DFT results

tetragonal CoNiAl2 (P4/mmm) was studied in PET-OMat-S (machine-learned potential), where its bulk modulus equals 163 GPa.
Within PET-OMat-S (machine-learned potential), the (111) surface of CaCd3 (Pm-3m) (10.5 Å film) is found to have a surface energy of 0.41 J/m2.
Within PBEsol, O incorporated on the H sublattice (site 3 of 3) in orthorhombic Ba2CuH6 (Cmce) (4.17% O) is found to have a lattice constant a of 14.38 Å, a lattice constant b of 5.758 Å, a lattice constant c of 5.758 Å, a mean distance from the doped site to its nearest neighbour of 1.936 Å and a change in volume per atom of 0.911 %.
Within PBE, the (010) surface of GaAl3N4 (Cm) (4.7 Å film) is found to have an electron affinity of 3.50 eV.
rhombohedral GeSb2Se4 (R-3m) was studied in vdW-DF-C09 (remark: doubtful), where its density of states within about 0.2 eV of the Fermi level equals 0.339 states/eV per atom.
monoclinic ordered W0.5Mo0.5Te2 (Cm) was studied in rVV10 (remark: doubtful), where its mean electron mass equals 0.57 m_e.
Within MEAM (force field), the (100) face of orthorhombic CoNi2Al3 (Cmmm) (6.1 Å film) is found to have a surface energy of 1.65 J/m2.
A neutral Pt vacancy in orthorhombic PtPdGeSi (Pmc21) (32-atom cell, from the pure elements) was studied in PET-OMAD-S (machine-learned potential), where its defect formation energy equals 1.49 eV.
A neutral Mo-on-Ir antisite in Mo6IrPt (Pm-3) (32-atom cell) was studied in PBEsol, where its mean outward shift of the defect site's first shell of neighbours equals 0.008 Å and its largest shift of a host atom equals 0.013 Å.
A (11-20) film of AlBN2 (about 7 Å thick (on the ordered crystal's own axes), with In for the outermost Al) was studied in optB88-vdW, where its electron affinity equals 3.65 eV.
Within PET-OMAD-S (machine-learned potential), a neutral Ge vacancy (site 3 of 4) in triclinic PbSiGe2 (P1) (32-atom cell, from the pure elements) is found to have a defect formation energy of 1.24 eV.
Within r²SCAN, monoclinic aluminium (C2/m) is found to have a density of states within about 0.4 eV of the Fermi level of 0.375 states/eV per atom.
Vanadium incorporated on the Ti sublattice (site 1 of 2) in trigonal Ti2Si3C5 (P3m1) (1 in 6) was studied in PBEsol, where its calculated widest gap near the Fermi level equals 1.065 eV and its calculated gap between filled and empty levels equals 0.000 eV.
Within PBEsol, Ti incorporated on the Zr sublattice (6-fold site) in cubic Zr4Ni2N (Fd-3m) (1 in 16) is found to have a substitution energy of -0.06 eV.
Sc2AlRu3 (P-3m1) was studied in LAK (remark: doubtful: it includes the strain energy of another functional's geometry), where its energy of mixing from ScRu and AlRu in the Pm-3m structure equals 20.05 meV/atom.
Within r²SCAN, the (100) face of orthorhombic ruthenium diboride (5.7 Å film) is found to have a mean distance to the nearest neighbour of 1.852 Å, a distance between the film's outermost nuclei of 4.125 Å and a shortest distance between two atoms of 1.702 Å.
A neutral B interstitial in monoclinic CoPdTe4 (P2/m) (under -1.6% of biaxial strain in the (001) plane ({10-10} on the underlying hexagonal axes), 24-atom cell, from the pure elements) was studied in r²SCAN (remark: doubtful: it includes the strain energy of another functional's geometry), where its defect formation energy equals 2.69 eV.
Within PBE, Mg incorporated on the Zn sublattice in hexagonal zinc telluride (P63mc) (under +0.8% of biaxial strain in the (0001) plane, 1 in 18) is found to have a lattice constant a of 4.395 Å, a lattice constant c of 7.174 Å, a mean distance from the doped site to its 4 nearest neighbours of 2.789 Å and a change in volume per atom of 0.436 %.
spinel MgIn2O4 (Fd-3m) was studied in r²SCAN, where its volume equals 12.8 Å³/atom.
Within LAK, Cd substituting for In in InLiO (P4/mmm) (under -1.5% of biaxial strain in the (001) plane (on the ordered crystal's own axes), 1 in 8) is found to have a density of states within about 0.4 eV of the Fermi level of 0.158 states/eV per atom.
The (10-10) surface of wurtzite AlN (P63mc) (10.7 Å film) was studied in r2SCAN+D3(BJ) (remark: doubtful: it includes the strain energy of another functional's geometry), where its surface energy equals 2.71 J/m2.
Within PET-OMat-S (machine-learned potential), triclinic ordered Zn0.5Cd0.5SnAsP (P1) is found to have a shear modulus (Hill average) of 29.07 GPa, a Young's modulus (Hill average) of 73.63 GPa, a highest zone-centre vibration of the computed cell of 313.3 cm⁻¹, an energy of mixing from ZnSnAsP and CdSnAsP in the Cc structure of 6.392 meV/atom, a Poisson's ratio (Hill average) of 0.267 and a longitudinal speed of sound in a polycrystal of 4.291 km/s.
Within PBE, tetragonal ordered Mg0.5Zn0.5O (P4/mmm) is found to have a volume of 9.9 Å³/atom.
Within PBEsol, rhombohedral LaYAl2O6 (R32) is found to have a calculated widest gap near the Fermi level of 4.523 eV and a calculated gap between filled and empty levels of 4.523 eV.
Within PBEsol, the (110) surface of orthorhombic NiGe (Pnma) (8.7 Å film) is found to have a density of states within about 0.2 eV of the Fermi level of 0.419 states/eV per atom.
Within PBEsol, neutral antisite Si on the Ge sublattice (next to 3 Si and 1 Sn) in rhombohedral ordered Sn0.25Si0.25Ge0.5 (R3m) (28-atom cell) is found to have a mean outward shift of the defect site's first shell of neighbours of -0.042 Å and a largest shift of a host atom of 0.043 Å.
P incorporated on the O sublattice in trigonal Hf6O (P-31c) (1 in 6) was studied in r²SCAN, where its density of states within about 0.4 eV of the Fermi level equals 0.524 states/eV per atom.
Within PBE, rhombohedral ordered In0.5Al0.5As0.5Sb0.5 (R3m) is found to have a lattice constant a of 4.396 Å and a lattice constant c of 21.41 Å.
A neutral N vacancy (next to 3 Sc and 3 Y) in rhombohedral YSc2AlN4 (R3m) (32-atom cell) was studied in PBEsol, where its mean outward shift of the defect site's first shell of neighbours equals 0.052 Å and its largest shift of a host atom equals 0.064 Å.
orthorhombic TiTaRu2 (Pmma) was studied in PBE, where its lattice constant a equals 4.438 Å, its lattice constant b equals 3.087 Å, its lattice constant c equals 8.931 Å, its density equals 11.70 g/cm³, its mean distance to the nearest neighbour equals 2.661 Å and its shortest distance between two atoms equals 2.643 Å.
Within LDA, monoclinic ordered In2.5Al0.5N2P (Cm) is found to have a calculated band gap of 0.00 eV.
The (100) face of tetragonal Cd2HgTe3 (I-4m2) (7.1 Å film) was studied in PBE, where its surface energy equals 0.19 J/m2.